Computed values

a bilayer of PtSSe (S-Pt-Se from the bottom) on PtSe2 midway between AbC AcB and AbC BaC stacking, sites lettered from the bottom, anions in capitals, strained to a common lattice; optB86b-vdW (remark: not checked against measurements); electrostatic potential offset between vacuum plateaus (top minus bottom) 472.6 mV
AbC AcB-stacked HfSSe on SnS₂, with HfSSe ordered S-Hf-Se from the bottom, sites lettered from the bottom, anions in capitals, strained to a common lattice; rev-vdW-DF2 (remark: not checked against measurements); electrostatic potential offset between vacuum plateaus (top minus bottom) 51.3 mV; rigid-layer shear (C) mode frequency 13.5 cm⁻¹; wavenumber of the rigid-layer breathing mode 30.6 cm⁻¹
a bilayer of GaSe-type Ga2SeTe (Se-Ga-Ga-Te from the bottom) on SnSe2 midway between AbC AccA and AbC BaaB stacking, sites lettered from the bottom, anions in capitals, strained to a common lattice; HSE06-D3(BJ) on r²SCAN+rVV10 geometries (remark: not checked against measurements); electrostatic potential offset between vacuum plateaus (top minus bottom) 369.5 mV
bilayer of GaSe-type GaInS2 (S-Ga-In-S from the bottom) on GaSe in AbbA BaaB stacking, sites lettered from the bottom, anions in capitals, strained to a common lattice; optB86b-vdW (remark: not checked against measurements); electrostatic potential offset between vacuum plateaus (top minus bottom) -364.1 mV; rigid-layer shear (C) mode frequency 13.5 cm⁻¹; wavenumber of the rigid-layer breathing mode 27.1 cm⁻¹
bilayer of GaSe-type Ga2SeTe (Se-Ga-Ga-Te from the bottom) in AbbA BaaB stacking, sites lettered from the bottom, anions in capitals; rev-vdW-DF2 (remark: not checked against measurements); electrostatic potential offset between vacuum plateaus (top minus bottom) 675.1 mV; rigid-layer shear (C) mode frequency 11.8 cm⁻¹; wavenumber of the rigid-layer breathing mode 23.5 cm⁻¹
bilayer of GaSe-type Ga2SSe (S-Ga-Ga-Se from the bottom) on GaSe in AbbA CbbC stacking, sites lettered from the bottom, anions in capitals, strained to a common lattice; optB86b-vdW (remark: not checked against measurements); electrostatic potential offset between vacuum plateaus (top minus bottom) 240.1 mV; rigid-layer shear (C) mode frequency 14.9 cm⁻¹; wavenumber of the rigid-layer breathing mode 25.2 cm⁻¹
bilayer of GaSe-type GaInS2 (S-Ga-In-S from the bottom) on PtSe2 in AbC CaaC stacking, sites lettered from the bottom, anions in capitals, strained to a common lattice; optB86b-vdW (remark: not checked against measurements); electrostatic potential offset between vacuum plateaus (top minus bottom) -281.3 mV
top-layer SnSSe (Se-Sn-S from the bottom) over bottom-layer GaSe, AbbA BcA stacking, sites lettered from the bottom, anions in capitals, strained to a common lattice; optB86b-vdW (remark: not checked against measurements); electrostatic potential offset between vacuum plateaus (top minus bottom) -421.2 mV; rigid-layer shear (C) mode frequency 14.5 cm⁻¹; wavenumber of the rigid-layer breathing mode 27.5 cm⁻¹